Simulation summary

DFT-PBE gives Na3VOS3 in Cmc21 a ΔH_f of -1.39 eV atom⁻¹.

DFT-HSE06 predicts that triclinic Lu₅Ta₃O₆N₆ in P1 has a ΔH_f of -2.42 eV atom⁻¹.

DFT-PBE gives orthorhombic Ti₂Ni₅Pt in Cmcm a crystallographic density D_x of 9.74 g/cm^3, a signed distance to the hull of all other phases (positive above) of -17 meV atom⁻¹, a cohesive energy E_c of 5.55 eV atom⁻¹ and a DOS at the Fermi level of 0.17 per eV per atom.

DFT-HSE06 predicts that LuOF in P21/c has a calculated E_gap of 6.48 eV.

DFT-r2SCAN predicts that KAu4Si in Cmcm has a total magnetic moment per atom of 0.00 μ_B/atom.

an optimally tuned hybrid with spin-orbit coupling predicts that rhombohedral Li₆SrON₂ in R3m has a calculated E_gap of 3.25 eV.

PBEsol+DMFT at 600 K with a fixed double counting, paramagnetic predicts that ZrMn4As2 in P42/mnm (double counting: fixed, kelvin: 600) has a DMFT bandgap E_g in the PM phase of 0.0 eV, a mass enhancement m*/m from DFT+DMFT of 5.0, a Sommerfeld coefficient γ per formula unit from DMFT of 114.1 mJ/(mol K²), a max. long-lived local moment m_z (DMFT, PM phase) of 2.2 μ_B and a highest DMFT-calculated instantaneous local moment along the quantization axis of 2.86 μ_B.

DFT-PBE predicts that beta-cobalt monoaluminide has a cell volume per atom of 11.6 Å3/atom.

r2SCAN+rVV10 gives rhombohedral RbBr₃ (rubidium tribromide) in R3̄m a ΔH_f of -0.95 eV atom⁻¹. When RbBr3 (Pnma) is measured, the formation enthalpy is -100 kcal/mol (298 K).

r2SCAN+U gives orthorhombic Fe₂CrO₄ (chromium ferrite) in Imma a largest atomic magnetic moment of 3.99 μ_B, a μ_0M of 0.15 T and a ferromagnetic stabilization energy relative to the lowest competing magnetic order of -78 meV per magnetic atom. In experiments on Fe2CrO4 (Fd-3m), the saturation moment per atom is 0.286 μB.

DFT-HSE06 gives orthorhombic Rb₂Pd₃S₄ in Fddd a calculated E_gap of 2.31 eV.

DFT-r2SCAN gives LiBe2(BO3)F2 in C2 a cell volume per atom of 10.6 Å3/atom.